Computed values

With DFT-r2SCAN, we obtain for PtGaAl4 (I41/amd) an interband ε2 at 3 eV of 29 and an interband ε2 at 5 eV of 6.5.

With DFT-r2SCAN, we obtain for La3Mg2Au3Sn (Amm2) an interband ε2 at 3 eV of 10 and an interband ε2 at 5 eV of 6.9.